First-principles data

formula, system, theory, remark, result
a-TiO2 with a surface OH coverage of 4.1 per nm², "TiCl4 adsorbed on a full inhibitor layer of acetylacetone (enol) (bound by Hacac + OH* → C5H7O2* + H2O; 2.0 per nm²), less one molecule per cell,, lateral cell area: 1.46 nm²", optB88-vdW//r2SCAN+rVV10, not checked against measurements; a better pose may have been missed; one patch of a glass that a learned potential made, ΔE_ads for the molecularly adsorbed state (negative = stable) -0.97 eV
a-HfO2 with a surface OH coverage of 6.7 per nm², "reaction [C7H5O2]* + HfCl4 → Cl* + [C7H5O2]HfCl3* at a full inhibitor layer of benzoic acid (bound by PhCOOH + OH* → C7H5O2* + H2O; 5.0 per nm²), lateral cell area: 1.19 nm²", rev-vdW-DF2//r2SCAN+rVV10, "not checked against measurements; from a constrained structure, not a true saddle; one patch of a glass that a learned potential made", "transition-state energy relative to the separated reactants 3.38 eV; E_TS − E_IS, with the adsorbed state as initial state (IS) 3.76 eV"
"model SiOCH: methylated a-SiO2, 2.8 Si-CH3 nm⁻², 1.4 OH nm⁻²", "reaction C3H9Si* + HNMe2 → C5H15NSi + H* (HNMe2 = dimethylamine) at a full inhibitor layer of (dimethylamino)trimethylsilane (bound by SiMe3(NMe2) + H* → SiC3H9* + C2H7N; 0.7 per nm²), lateral cell area: 1.45 nm²", optB88-vdW//r2SCAN+rVV10, r2SCAN+rVV10 missed its lab check on layers' densities and losses; one patch of a glass that a learned potential made; the slab may have a lower form, "reaction energy from the separated reactants to the adsorbed products 0.18 eV; reaction energy including product desorption, relative to the separated reactants 1.09 eV; energy required to desorb the gaseous product 0.91 eV"
bare Ru(0001), "reaction C5H9O2* + H2O → tBuCOOH + OH* at a full inhibitor layer of pivalic acid (bound by tBuCOOH → C5H9O2* + ½ H2; 3.8 per nm²), 1.57 nm² cell, gas at 10 Pa", transition-state theory on rev-vdW-DF2//r2SCAN+rVV10, r2SCAN+rVV10 missed its lab check on layers' densities and losses; with estimated vibrations, Arrhenius activation energy for reaction from the adsorbed state (250 °C) 0.69 eV; log10 of the forward rate constant from the adsorbed state (s⁻¹) at 250 °C 6.2; activation energy from the local Arrhenius slope for gaseous product desorption at 250 °C 0.81 eV; log10 of the first-order rate constant for desorption of the gaseous product in s⁻¹ at 250 °C 11.7; lg of the reactive collision probability at the surface at 250 °C -5.2
clean copper (111) surface, "reaction Si(NCO)4 → Si(NCO)3* + NCO* at a full inhibitor layer of butanethiol (bound by BuSH → C4H9S* + ½ H2; 6.1 per nm²), 1.48 nm² periodic slab, gas held at 10 Pa", transition-state theory on optB88-vdW//r2SCAN+rVV10, "not checked against measurements; from a constrained structure, not a true saddle; includes a rearrangement of the surface; the final products' energy is unknown; the inhibitors move aside, over an unknown barrier; with estimated vibrations", "log10(r_net / s⁻¹) per site at 150 °C, competing reactions neglected -64.8; log10(r_net / s⁻¹) per site at 250 °C, competing reactions neglected -52.8; log10(r_net / s⁻¹) per site at 350 °C, competing reactions neglected -44.7"
"TiN (100), bare", "reaction Ru(tmm)(CO)3 → Ru(tmm)(CO)2* + CO* (Ru(tmm)(CO)3 = tricarbonyl(trimethylenemethane)ruthenium) at a full inhibitor layer of CF3C2H4SH (bound by CF3C2H4SH → C3H4SF3* + ½ H2; 5.6 per nm²), 1.78 nm² periodic slab, gas held at 10 Pa", transition-state theory on optB88-vdW//r2SCAN+rVV10, "not checked against measurements; from a constrained structure, not a true saddle; the final products' energy is unknown; with estimated vibrations", "log10(r_net / s⁻¹) per site at 150 °C, competing reactions neglected -101.4; log10(r_net / s⁻¹) per site at 250 °C, competing reactions neglected -82.5; log10(r_net / s⁻¹) per site at 350 °C, competing reactions neglected -69.6"
"amorphous MoO3 with 4.1 OH per nm² (a model of molybdenum's native oxide), carrying the product of O-H* + Ru(acac)3 → O-Ru(acac)2* + Hacac", "reaction Ru(acac)2* + H2 → RuH(acac)* + Hacac, 1.46 nm² cell, gas at 10 Pa", transition-state theory on r2SCAN+rVV10, not checked against measurements; one patch of a glass that a learned potential made; the precursor's own reaction is doubtful, "log10(r_net / s⁻¹) per site at 150 °C, competing reactions neglected -14.6; log10(r_net / s⁻¹) per site at 250 °C, competing reactions neglected -12.5; log10(r_net / s⁻¹) per site at 350 °C, competing reactions neglected -9.7; log10(r_net / s⁻¹) per site at 450 °C, competing reactions neglected -7.7"
amorphous Si3N4 with 4.3 NH2 and 4.3 NH per nm², "tetrakis(dimethylamido)hafnium adsorbed on a full inhibitor layer of phenol (bound by phenol → C6H5O* + H*; 1.7 per nm²), 1.16 nm² cell", ωB97M-V//r2SCAN+rVV10, not checked against measurements; one patch of a glass that a learned potential made; the slab has a lower form, ΔE_ads for the molecularly adsorbed state (negative = stable) -1.24 eV
clean molybdenum (110) surface, "reaction [C4H11O3Si]H* + MoCl5 → [C4H11O3Si]MoCl4* + HCl at a full inhibitor layer of butyltrihydroxysilane (bound by Si(nBu)(OH)3 → SiC4H11O3* + ½ H2; 5.2 per nm²), 1.54 nm² periodic slab, gas held at 10 Pa", transition-state theory on r2SCAN+rVV10, "not checked against measurements; an unconfirmed saddle; each molecule is taken to wait as the bound ion; the adsorbed precursor is ionized, so this holds only at about one per cell; the reference layer relaxed to a lower form; with estimated vibrations", "Arrhenius activation energy for reaction from the adsorbed state (400 °C) 1.47 eV; log₁₀ of the Arrhenius prefactor for the surface reaction starting from the adsorbed state, in s⁻¹, at 400 °C 12.0; log10 of the forward rate constant from the adsorbed state (s⁻¹) at 400 °C 1.0"
clean tungsten (110) surface, "reaction [C6H5N]H* + SiH3(NSi2H6) → [C6H5N]SiH3* + disilazane at a full inhibitor layer of aniline (bound by aniline → C6H6N* + ½ H2; 2.7 per nm²), 1.48 nm² periodic slab, gas held at 10 Pa", transition-state theory on rev-vdW-DF2//r2SCAN+rVV10, "not checked against measurements; from a constrained structure, not a true saddle; other bonds change too; with estimated vibrations", "log10(r_net / s⁻¹) per site at 150 °C, competing reactions neglected -2.0; log10(r_net / s⁻¹) per site at 250 °C, competing reactions neglected -2.5; log10(r_net / s⁻¹) per site at 350 °C, competing reactions neglected -2.8"
(2×1)-reconstructed Si(100) with each dimer capped by one OH and one H (OH groups all on the same side of the row), "bis(cyclopentadienyl)ruthenium adsorbed, lateral cell area: 1.18 nm²", transition-state theory on ωB97M-V//r2SCAN+rVV10, not checked against measurements, activation energy for molecular desorption from the Arrhenius equation at 250 °C 0.79 eV; log10(k_des/s⁻¹) for molecular desorption at 150 °C 7.2; log10(k_des/s⁻¹) for molecular desorption at 250 °C 9.0; log10(k_des/s⁻¹) for molecular desorption at 350 °C 10.2; log10(k_des/s⁻¹) for molecular desorption at 450 °C 11.1
amorphous Al2O3 with 7.2 OH per nm², "reaction O-[C3H9Si]* + WOCl4 → O-WCl4(O[C3H9Si])* at a full inhibitor layer of (dimethylamino)trimethylsilane (bound by SiMe3(NMe2) + H* → SiC3H9* + C2H7N; 2.7 per nm²), 1.11 nm² cell, gas at 10 Pa", transition-state theory on optB88-vdW//r2SCAN+rVV10, "not checked against measurements; one patch of a glass that a learned potential made; the product can fall back, so it assumes a further step that takes 1 s; the slab has a lower form; with estimated vibrations", "log10(r_net / s⁻¹) per site at 250 °C, competing reactions neglected -8.4; log10(r_net / s⁻¹) per site at 400 °C, competing reactions neglected -7.5; log10(r_net / s⁻¹) per site at 550 °C, competing reactions neglected -8.7"